Q: What does LAK give for Pb2ZrSnO6 [Cm] (+2.4% equibiaxial strain in (001))?
A: The electron band mass is 0.37 m_e.

Q: What does PBE+U give for KFeTe2 [C2/c] (remark: doubtful)?
A: The electron band mass is 1.27 m_e.

Task: estimate the PBEsol result for YNbO4 [P-4m2] (remark: doubtful).
Answer: electron band mass 0.59 m_e

Q: What does PBE give for Pb2LaNbO6 [Pmm2] (-1% uniaxial strain along [001])?
A: The electron band mass is 0.41 m_e.

Task: estimate the LAK result for α-CsPbBr3.
Answer: electron band mass 0.25 m_e

Q: What does PBEsol give for InBPSb [R3m]?
A: The electron band mass is 0.33 m_e.

Task: estimate the PBEsol result for TaVO5 [P2/m] (+1% equibiaxial strain in (001)) (remark: doubtful).
Answer: electron band mass 1.45 m_e

Q: What does PBE give for moissanite-6H (SiC) (ε = +1% along [11-20], all other strain components zero) (remark: doubtful: the k-points may have missed a band edge, or a crossing of bands)?
A: The electron band mass is 0.50 m_e.
As measured, unstrained SiC (6H, P63mc) has an electron mass of 0.69 m_e.